Calculated properties

r²SCAN+rVV10 gives the reaction Hf-N + H2 → Hf-H + H-N of one molecule with one Hf-N bond in a-Hf$_{2}$Si$_{2}$O$_{5}$N$_{2}$ (at one 2.05 Å bond picked for a low product, with the attacked Hf bonded to 3 N and 3 O, and the leaving N to 1 Si and 2 Hf at angles of 116° and 130° to the bond, in the product) (remark: a learned potential made the glass; other bonds change too; the attacked bond doesn't fully break) a net charge on the attacked Hf by Bader partitioning of 2.53 e, an AIM charge on the departing nitrogen atom of -1.82 e, an atoms-in-molecules (AIM) net charge of the molecule's attacking hydrogen of -0.56 e and a Bader charge on the transferred H atom of 0.45 e.
r²SCAN+rVV10 gives the reaction Si-CH3 + H2S → Si-SH + CH4 of one molecule with one Si-CH3 bond in Si$_{22}$C$_{22}$O$_{33}$H$_{66}$ model of organosilicate glass (SiCOH) with a methyl-to-silicon ratio of 1 (at the transition state for a single 1.84 Å bond selected for its low TS energy, attacked Si coordinated by 3 O and 1 C, leaving C by 3 H and 1 Si at 111°, 111° and 112° to that bond) (remark: the glass is a bond-switching model) an imaginary frequency (rest of the glass fixed) of 414 cm-1, a leaving-group distance d(Si–C_lg) at the attacked Si of 2.16 angstrom, a distance between the attacked Si and the S of the molecule of 2.66 angstrom, a separation of the migrating hydrogen from the molecule-derived sulfur of 1.91 angstrom and a distance d(C–H) between the leaving and transferred atoms of 1.24 angstrom.
r²SCAN-D4//ωB97X-D3(BJ) predicts that the gas-phase ion-pair formation e⁻ + AlCl2(hmds) → AlCl(hmds)⁺ (rearranged) + Cl⁻ + e⁻ (hmds: bis(trimethylsilyl)amido) (remark: not checked against measurements) has a 0 K thermochemical threshold energy of 7.44 eV.
DFT (r2SCAN) gives an In atom (neighbours O at 2.06, 2.10, 2.15, 2.17 and 2.18 Å; nearest metal In at 2.93 Å; 2.42 Å from the defect) at an O vacancy (charge +2; the missing O was bonded to 4 In; nearest metals In at 2.4 Å, In at 2.4 Å, In at 2.4 Å, In at 2.5 Å and In at 3.1 Å) in amorphous In$_{2}$O$_{3}$ (remark: not checked against measurements; a learned potential made the glass; without the cell's charged background, about 0.2 eV higher per unit of positive charge; with the core hole its sign may differ) a ΔE$_{B}$(In 1s, initial state) with respect to the pristine-film In average of 0.04 eV and an In 1s binding energy shift in the initial-state approximation, relative to the same atom without the defect of 0.53 eV.
optB88-vdW//rev-vdW-DF2 gives W(CH$_{3}$)Br$_{4}$ adsorbed on the W (110) facet (remark: the same calculation in rev-vdW-DF2 missed its lab check; some starts fell apart, so it may be short-lived) an energy of formation from W(s), HBr(g), CH$_{4}$(g) and H$_{2}$(g) of -5.45 eV.
TASK on r²SCAN geometries predicts that Ge (Fd-3m) substitutionally doped with 1.4×10²¹ cm⁻³ V (3.12 at.%) (periodic dopants in charge state q = 0, undoped lattice parameters from r2SCAN, w/o SOC, CB edge taken as E$_{c}$(L)) (remark: the same calculation in HSE06 missed its lab check) has a Burstein–Moss shift of the undoped host at the same hole concentration in the rigid-band approximation of 0.974 eV, a plasma effective mass of holes (undoped host, rigid bands, same carrier density) of 0.297 m₀ and a bare plasma energy for the same number of holes in the rigid bands of the undoped host of 2.52 eV.
DFT (r2SCAN) predicts that a Ga atom (bonded to 4 O at 1.79 to 1.89 Å) in amorphous indium-gallium oxide (1:1 In:Ga) (defect-free, melt-quenched sample 8) (remark: such values missed their lab check; a learned potential made the glass) has a ⁷¹Ga quadrupole coupling constant (C_Q) of -17.7 MHz and an EFG tensor asymmetry of 0.82.
optB88-vdW//rev-vdW-DF2 predicts that the reaction Ir(CH2CHCHCH2)(Cp)* → Ir(CH2CHCCH2)(Cp)* + H* on Ir(211) precovered with 7.7 O per nm² (A = 1.82 nm²) (remark: the same calculation in rev-vdW-DF2 missed its lab check on clean surfaces' barriers; the barrier may be too high, as the path starts above the reactants' lowest state; the clean surface was searched harder than the layer; it binds differently on the clean surface) has a transition-state destabilisation relative to the clean surface, both energies referenced to the gas (positive = less stable) of 3.15 eV.
HSE06 on r²SCAN geometries predicts that an O atom (bonded to 4 In; 3.62 Å from the defect) at interstitial H (charge +1; as a hydroxyl; nearest metals Zn at 2.4 Å, In at 2.6 Å, In at 2.8 Å, In at 2.9 Å and In at 3.0 Å) in amorphous indium-zinc oxide (2:1 In:Zn) (remark: such values missed their lab check; a learned potential made the glass; the structure isn't a minimum in HSE06) has a NQCC C_Q for ¹⁷O of 4.74 MHz.
PBE0-D3(BJ)//ωB97X-D3(BJ) predicts that the gas-phase ion-pair formation e⁻ + HfMe(NMe2)2 → HfMe(NMe2)⁻ + NMe2⁺ (rearranged) + e⁻ (remark: not checked against measurements) has a 0 K thermochemical threshold energy of 9.52 eV.
r²SCAN+rVV10 on rev-vdW-DF2 geometries gives an ordered monolayer of the phosphonic acid C6H6F9O3P (R-PO(OH)2 → RPO3H* + H*, R = 1H,1H,2H,2H-perfluorohexyl, H* on a surface anion) on bare GaN(10-10) (3.04 molecules per nm², 1 per cell) (remark: not checked against measurements; protons moved, so the layer isn't quite the equation's product) a per-molecule reaction energy ΔE$_{r}$ (from the uncoated surface and gaseous reactant, ΔE$_{r}$ < 0 favorable) of -6.08 eV.
TASK on r²SCAN geometries predicts that SiGe (F-43m) with V replacing 1.56% of the Si atoms (3.7×10²⁰ cm⁻³) (chemically ordered alloy, periodic neutral impurities, r2SCAN lattice of the undoped host, spin-orbit coupling neglected) (remark: the same calculation in HSE06 missed its lab check) has a m*$_{opt}$ (holes) of 0.359 m₀ and a bare free-carrier plasmon energy of 1.19 eV.